Task: estimate the r2SCAN+rVV10 result for a Ti atom (in I2Ti; bonded to 2 I, and to 2 O of the surface) of the adsorbed product of the step O-H* + O-TiI3* → (O)2TiI2* + HI (earlier: TiI4 binds at O-H and loses I as HI) on hydroxylated anatase TiO2(001), with 4.7 terminal OH per nm² (coverage 0.78 per nm²) (remark: the real surface's full reconstruction is left out; the product may have lower forms).
Answer: Ti–I bond length 2.60 Å, Ti–O(surf) bond length 1.76 Å and vertical distance above the highest heavy atom of the adsorbate-free surface 1.1 Å